Calculated properties

Q: What does r2SCAN ΔSCF on r2SCAN+rVV10 geometries give for a Si atom (bonded to 2 F, and to 2 Si of the surface) of intact adsorbed SiF2 on clean C54-TiSi₂(001) (coverage 0.64 × 10¹⁴ cm⁻²) (remark: not checked against measurements; the thin slab distorts; the surface is metastable, as it has a lower form; a bond of the surface opens)?
A: The XPS chemical shift of Si 2p3/2 vs. Si bonded to 2 F in SiF₂(g) (adsorbate-free surface work function added) is -5.70 eV, the Si 2p3/2 binding-energy shift excluding final-state relaxation, with the pre-adsorption surface work function added (reference: Si bonded to 2 F in gas-phase SiF₂) is -1.04 eV and the final-state (FS) term of the Si 2p3/2 CLS (ref. Si bound to 2 F in SiF₂ gas, adsorbate-free surface WF added) is -4.66 eV.

Q: What does PBEsol give for the band of the Mo-Cl stretch of Cl bonded to Mo (mixed with the Mo-S stretch of SH bonded to Mo; one mode per cell) at the reacting site after the step O-MoOCl3* + H2S → O-MoOCl2(SH)* + HCl (earlier: MoOCl4 binds at O-H and loses Cl as HCl) on OH-terminated α-cristobalite SiO₂(101) with 4.9 single Si-OH groups per nm² (1.6 nm² per periodic cell) (remark: not checked against measurements; the product may have lower forms; less sure, as it couples to atoms that were held)?
A: The absolute IR intensity A per cell (E-field perpendicular to the surface) is 0.4 km/mol.

Task: estimate the transition-state theory with Eckart tunneling on PBE0-D3(BJ)//ωB97X-D3(BJ) result for the gas-phase abstraction Ti(N(CH3)2)2Cl2 + CH3 → Ti(CH3NCH2)(N(CH3)2)Cl2 + CH4 (remark: not checked against measurements).
Answer: log10 k_HPL at 100 °C (k in cm³/molecule/s) -15.4, log10 k_HPL at 200 °C (k in cm³/molecule/s) -15.1, log10 k_HPL at 300 °C (k in cm³/molecule/s) -14.8 and log10 k_HPL at 400 °C (k in cm³/molecule/s) -14.5

Task: estimate the harmonic transition-state theory on rev-vdW-DF2 result for HCOOH* dissociation to CHOH* and O* on Ir(111) with 1.9 preadsorbed methylcyclopentadienyl groups per nm² (slab cell with a surface area of 1.61 nm²) (remark: this method missed its lab check on clean surfaces' barriers; any barrier to entering the layer is left out).
Answer: decadic logarithm of the reactive sticking coefficient at 300 °C in the absence of blocking by the layer -5.8

Task: estimate the rev-vdW-DF2 result for AlH(CH₃)* on Al-terminated θ-CuAl₂(001) with 2.2 dmap/nm² (1.83 nm² cell, dmap: 1-dimethylamino-2-propoxide) (remark: the surface itself rearranges).
Answer: change in work function due to adsorption 0.12 eV and wavenumber of the stiffest harmonic adsorbate mode 2998 cm^-1

Q: What does PBEsol on HSE06 geometries give for Ga on Mg's site next to interstitial H in MgO in Fm-3m (charge +1, spin 1/2, about C4v symmetry, nucleus: Mg with 6 O at 2.04 to 2.20 Å and 1 H at 2.28 Å, 2.28 Å from the atom with the most spin, mean of 4 alike) (remark: this charge is never the stable one; the isotropic part lacks core polarization)?
A: The isotropic part of the ²⁵Mg hyperfine tensor is 0.13 MHz and the ²⁵Mg axial hyperfine parameter b (A∥ = a + 2b) is -0.14 MHz.

Q: What does r2SCAN on r2SCAN+rVV10 geometries give for the reaction La-O + HCl → La-Cl + H-O of one molecule with one La-O bond in vitreous LaAlO₃ (single typical site, bond length 2.67 Å, first shell of target La: 7 O, of leaving O: 1 Al and 3 La, angles to the bond at O: 100°, 102°, 103°) (remark: the same calculation in r2SCAN+rVV10 missed its lab check on reaction energies; a learned potential made the glass; other bonds change too; the search is unsure in glasses with a metal; the molecule falls apart with no barrier; includes a lasting rearrangement of the glass)?
A: The reaction energy relative to the gas-phase molecule and the pristine glass (negative = exothermic) is 0.89 eV.

Task: estimate the r2SCAN ΔSCF on HSE06 geometries result for a Si atom (bonded to 3 Si at 2.34 to 2.39 Å and 1 P at 2.35 Å; bonded to the added P; 2.4 Å into the Si from the interface) at P on Si's site with added H (charge +2; 2.7 Å into the Si from the interface) in a stack of SiO2 on Si(001) (remark: atoms' shifts narrowly missed their lab check; one small model of the interface; the frozen core made Si's shifts 12% too large in test molecules).
Answer: Si 2p CLS vs. the average BE inside defect-free Si 1.20 eV

Q: What does r2SCAN with semicore states give for an O atom (bonded to 3 In and 1 Ga at 1.92 to 2.63 Å) in a-InGaZnO (In:Ga:Zn = 2:3:1) (pristine structure from quench run 4) (remark: such values missed their lab check; a learned potential made the glass)?
A: The ¹⁷O quadrupole coupling C_Q (eQV_zz/h) is 2.49 MHz.

Task: estimate the LC-ωPBE-D3(BJ)/SMD//B3LYP-D4 result for the reaction of H₂O₂ with MoO₂(OH)–OMoO₂OH (model compound for MoO₃) in water that cleaves the Mo–O linkage but not the reagent's O–O bond (microsolvated by 3 extra waters, 1 mol/L etchant, metal binds the entering ligand first) (remark: this method missed its lab check; includes the metal's uptake of water; the metal may hold too few waters; forms with a further bridge, which can be much lower, were left out).
Answer: Gibbs free energy of association of the separated reactants into the reactant complex at 25 °C 1.0 kJ/mol, Gibbs free energy of the first transition state (Mo-O bond formation) relative to the separated reactants at 25 °C 21.5 kJ/mol, Gibbs energy change at 25 °C from the separated reactants to the first intermediate (bond uncleaved, metal bearing a new group other than water) 5.4 kJ/mol, Gibbs free energy change at 25 °C from the separated reactants to the second intermediate, with the bond intact and a new non-water ligand on the metal center -14.1 kJ/mol and free energy of the third activated complex (H transfer) relative to the sum of the individual reactant free energies at 25 °C 20.2 kJ/mol

Task: estimate the HSE06 result for Be on the Ga site adjacent to a N vacancy in alpha-GaN (spin state with total moment 0 μB for defect charge +2 and 1 μB for defect charge +1) (remark: one charge is never the lowest (negative U); such values missed their lab check).
Answer: emission FWHM at 0 K for electron capture in charge state +2 0.41 eV

Q: What does RPBE//rev-vdW-DF2 give for the surface reaction AlI₃* → AlI₂* + I* on aluminum-terminated Al₃Ta(110) precovered with 8.6 CH₃O/nm² (slab cell with a surface area of 1.4 nm²) (remark: an adsorbed state may be short-lived; the layer has a lower arrangement that the search missed; the surface itself rearranges; only an estimate, as no saddle converged; the reactant is unbound in this method, so this means little)?
A: The reaction barrier measured from the adsorbed reactant is 1.64 eV.

Q: What does HISS give for Ga on the Ti site in rutile TiO₂ (spin state with total moment 2 μB for defect charge +1 and 1 μB for defect charge 0) (remark: depends on the cell's size; such values missed their lab check)?
A: The 1D effective phonon energy ħΩ, charge +1, +1/0 CCD is 35 meV, the Franck–Condon shift d_FC in charge state 0, from the geometry of charge state +1 is 1.58 eV, the Huang–Rhys factor in charge state 0, starting from the geometry of charge state +1 is 38, the 1D effective phonon energy ħΩ, charge 0, +1/0 CCD is 38 meV and the emission FWHM at 0 K for electron capture in charge state +1 is 0.60 eV.

Q: What does r2SCAN give for a Ga atom (bonded to 4 O; 3.39 Å from the defect) at interstitial H (charge +1; as a hydroxyl; nearest metals Ga at 2.4 Å, Ga at 2.7 Å, Ga at 3.1 Å, Ga at 3.3 Å and Ga at 3.3 Å) in amorphous-phase Ga₂O₃ (remark: not checked against measurements; a learned potential made the glass; without the cell's charged background, about 0.2 eV higher per unit of positive charge; with the core hole its sign may differ)?
A: The initial-state contribution to the Ga 1s binding energy shift from the average over Ga atoms in the defect-free film is 0.23 eV and the initial-state contribution to the Ga 1s binding energy shift, referenced to the same atom with no defect present is 0.18 eV.

Task: estimate the HSE06 result for Lu on the Hf site in polar orthorhombic HfO₂ in #29 (charge 0, spin 1/2, about C1 symmetry, nucleus: Hf with 7 O at 2.09 to 2.22 Å, 2.12 Å from the atom with the most spin) (remark: a lower, rearranged state exists; the defect's images may have set the spin's place; the electron may be partly the host's own; the isotropic part lacks core polarization).
Answer: ¹⁷⁷Hf A-tensor eigenvalue of smallest magnitude -14.6 MHz, ¹⁷⁷Hf principal hyperfine coupling constant (middle by magnitude) -14.8 MHz and hafnium-177 hyperfine interaction tensor eigenvalue farthest from zero -16.1 MHz

Task: estimate the r2SCAN result for dissolved Rh in TaC in Fm-3m (rich limits set by the pure elements or spontaneous vacancies, ignoring other compounds) (remark: this method missed its lab check).
Answer: Q (V_Ta mechanism, equilibrium, Ta-rich, from the most stable site) 6.92 eV, equilibrium activation energy for diffusion by the C vacancy mechanism, relative to its most stable site (Ta-rich limit) 3.58 eV, equilibrium activation energy for diffusion by the Ta vacancy mechanism, relative to its most stable site (C-rich limit) 6.29 eV and Q (V_C mechanism, equilibrium, C-rich, from the most stable site) 5.47 eV